Simulation summary

## CaTi2Te5 (space group Cmcm)
DFT-r2SCAN results
density ρ: 5.54 g/cm^3
decomposition energy (negative if stable): 103 meV per atom
cohesive energy E_c: 3.85 eV atom⁻¹
Fermi-level density of states: 0.13 per eV per atom

## nevskite (bismuth monoselenide)
r2SCAN+rVV10 results
density ρ: 7.96 g/cm^3
decomposition energy (negative if stable): 5 meV per atom
cohesive energy E_c: 2.98 eV atom⁻¹
Fermi-level density of states: 0.06 per eV per atom
expt.: density = 8.4 g/cm³ (hexagonal)

## Ba3YN3 (space group C2/m)
DFT-r2SCAN results
density ρ: 4.70 g/cm^3
decomposition energy (negative if stable): 82 meV per atom
cohesive energy E_c: 4.44 eV atom⁻¹
Fermi-level density of states: 0.35 per eV per atom

## bismuth nickel sulfide (Bi2NiS4) (space group R-3m, rhombohedral)
r2SCAN+rVV10 results
density ρ: 6.42 g/cm^3
cohesive energy E_c: 3.56 eV atom⁻¹

## BiAuO5S (space group P-421m, tetragonal)
r2SCAN+rVV10 results
density ρ: 7.33 g/cm^3
decomposition energy (negative if stable): 293 meV per atom
cohesive energy E_c: 3.94 eV atom⁻¹

## RbAgMoS4 (space group I-4)
r2SCAN+rVV10 results
density ρ: 3.80 g/cm^3
cohesive energy E_c: 3.94 eV atom⁻¹

## strontium copper chromium fluoride (SrCuCrF6) (space group P-1, triclinic)
r2SCAN+U results
density ρ: 4.43 g/cm^3
decomposition energy (negative if stable): 52 meV per atom

## lithium silver vanadium oxide (LiAg2VO4) (space group P-1, triclinic)
DFT-r2SCAN results
density ρ: 5.20 g/cm^3
decomposition energy (negative if stable): 18 meV per atom
cohesive energy E_c: 4.60 eV atom⁻¹

## scandium molybdenum nitride (Sc2MoN3) (space group C222, orthorhombic)
DFT-r2SCAN results
density ρ: 5.83 g/cm^3
decomposition energy (negative if stable): 14 meV per atom
cohesive energy E_c: 6.30 eV atom⁻¹

## barium strontium aluminum nitride (Ba2SrAl2N4) (space group P21/c, monoclinic)
DFT-r2SCAN results
density ρ: 5.10 g/cm^3
decomposition energy (negative if stable): 2 meV per atom
cohesive energy E_c: 4.73 eV atom⁻¹

## bismuth palladium hafnium selenide (Bi2PdHfSe6) (space group P21, monoclinic)
r2SCAN+rVV10 results
density ρ: 7.58 g/cm^3
decomposition energy (negative if stable): 77 meV per atom
cohesive energy E_c: 3.92 eV atom⁻¹

## intermetallic WNiRu (space group P4/nmm, tetragonal)
DFT-r2SCAN results
density ρ: 14.05 g/cm^3
decomposition energy (negative if stable): 179 meV per atom
cohesive energy E_c: 6.18 eV atom⁻¹
Fermi-level density of states: 0.70 per eV per atom